DFT results

formula, symmetry, system, theory, result
zinc-blende InAs, F-43m, interstitial Pt, hybrid DFT (HSE06), dNN(Pt–As) at q = +1 2.51 Å; dNN(Pt–As) at q = 0 2.55 Å
zinc-blende GaAs, F-43m, interstitial Pt, DD-RSH-CAM, dNN(Pt–As) at q = +1 2.47 Å; dNN(Pt–Ga) at q = 0 2.40 Å
CuAu-ordered GaAlAs2, P-4m2, "Pt on Ga's site, an ordered alloy", DD-RSH-CAM, "dNN(Pt–As) at q = -1 2.43 Å; Δr(Pt) from the lattice site, q = -1 0.11 Å; dNN(Pt–As) at q = -2 2.43 Å; Δr(Pt) from the lattice site, q = -2 0.08 Å"